Simulation summary

compound; space group; system; method; E_vac − E_VBM [eV]
SnY2Te4; C2/m, no. 12; (40-1) slab, top layer half a plane of Sn, then Te, from the bulk band edges; r2SCAN+rVV10; 4.7
ordered Sn0.125Ge0.875Te; R3m, no. 160; (01-15) slab, top layer 4 Ge, then 4 Te, from the bulk band edges; HSE06; 4.4